First-principles data

dissociative ionization of gaseous SiH(OH) by electron impact to give SiH + OH⁺ + 2 e⁻
functional: B2GP-PLYP-D3(BJ)//ωB97X-D3(BJ)
remark: not checked against measurements
thermochemical threshold at 0 K: 18.00 eV

gas-phase dissociative ionization e⁻ + AgCl(CNMe) → Ag(CNMe)⁺ + Cl + 2 e⁻, CNMe: methyl isocyanide
functional: r2SCAN-D4//ωB97X-D3(BJ)
remark: not checked against measurements
thermochemical threshold at 0 K: 10.24 eV

electron-impact ion-pair formation from gas-phase CH2I2 giving CHI2⁺ and H⁻
functional: PBE0-D3(BJ)//ωB97X-D3(BJ)
remark: not checked against measurements
thermochemical threshold at 0 K: 11.16 eV

dissociative ionization of gaseous CoI(CO)3 by electron impact to give CoI(CO)2 + CO⁺ + 2 e⁻
functional: r2SCAN-D4//ωB97X-D3(BJ)
remark: not checked against measurements; a ground state's spin is unsure
thermochemical threshold at 0 K: 15.12 eV

the gas-phase dissociative ionization e⁻ + H2CN → CH2 + N⁺ + 2 e⁻, parent molecule: methaniminyl radical
functional: PBE0-D3(BJ)//ωB97X-D3(BJ)
remark: not checked against measurements
thermochemical threshold at 0 K: 21.13 eV

OH⁻ formation from SiCl3(OH) by gas-phase DEA with loss of neutral SiCl3
functional: CCSD(T)//ωB97X-D3(BJ)
remark: not checked against measurements
thermochemical threshold at 0 K: 3.80 eV

capture of a free electron by vapor-phase BCl(OH2) with dissociation to BCl⁻ + H2O
functional: CCSD(T)//ωB97X-D3(BJ)
remark: not checked against measurements
thermochemical threshold at 0 K: 0.22 eV

the gas-phase dissociative ionization e⁻ + InH3(NMe3) → InH3⁺ (as loosely held pieces) + NMe3 + 2 e⁻
functional: r2SCAN-D4//ωB97X-D3(BJ)
remark: not checked against measurements
thermochemical threshold at 0 K: 10.43 eV

gas-phase dissociative electron attachment e⁻ + InMe(OiPr) → In(OiPr)⁻ + CH3
functional: CCSD(T)//ωB97X-D3(BJ)
remark: not checked against measurements
thermochemical threshold at 0 K: 0.39 eV

the gas-phase dissociative ionization e⁻ + [GaH3]2 → GaH3⁺ (as loosely held pieces) + GaH3 + 2 e⁻
functional: ωB97M-V//ωB97X-D3(BJ)
remark: not checked against measurements
thermochemical threshold at 0 K: 11.22 eV

gas-phase dissociative electron attachment e⁻ + GaEt2 → GaEt + C2H5⁻
functional: CCSD(T)//ωB97X-D3(BJ)
remark: not checked against measurements
thermochemical threshold at 0 K: 1.45 eV

the gas-phase dissociative electron attachment e⁻ + SiH2(OH)2 → SiH(OH)2⁻ + H
functional: B2GP-PLYP-D3(BJ)//ωB97X-D3(BJ)
remark: not checked against measurements
thermochemical threshold at 0 K: 2.93 eV

the gas-phase ion-pair formation e⁻ + InH2Me → InH2⁺ + CH3⁻ + e⁻
functional: B2GP-PLYP-D3(BJ)//ωB97X-D3(BJ)
remark: not checked against measurements
thermochemical threshold at 0 K: 9.37 eV

gas-phase dissociative ionization e⁻ + Hf(NMe2)3(NEtMe) → Hf(NMe2)2(NEtMe)⁺ + NMe2 + 2 e⁻
functional: PBE0-D3(BJ)//ωB97X-D3(BJ)
remark: not checked against measurements
thermochemical threshold at 0 K: 9.17 eV

gas-phase dissociative electron attachment e⁻ + GeMe3I → GeMe3 + I⁻
functional: ωB97M-V//ωB97X-D3(BJ)
remark: not checked against measurements
thermochemical threshold at 0 K: 0.19 eV

dissociative electron attachment to gas-phase SiHF2 yielding H⁻ and SiF2
functional: r2SCAN-D4//ωB97X-D3(BJ)
remark: not checked against measurements
thermochemical threshold at 0 K: 1.32 eV